With DFT-PBEsol, we obtain for indium replacing platinum at the 60-degree (1/2)⟨110⟩ dislocation in Pt (Fm-3m) (b = 1/2⟨110⟩, ξ ∥ ⟨110⟩, (111) glide plane, defect repeated periodically every 8.3 Å along the line) a shortest interatomic distance to In in the bulk crystal of 2.77 Å and a q_Löwdin(In), bulk of -0.66 e.
With DFT-r2SCAN, we obtain for an In atom dissolved interstitially in amorphous La2O3 (charge state +3, ground-state site in each structural model, averaged over models) (remark: this method missed its lab check; a learned potential made the glass) a dNN of In of 2.09 Å.
Calculations on an extra In atom in amorphous HfO2 (charge +2, mean over cells' lowest sites) with DFT-r2SCAN (remark: this method missed its lab check; a learned potential made the glass; charge or spin leaves the guest in some cells) yield a dNN of In of 2.13 Å.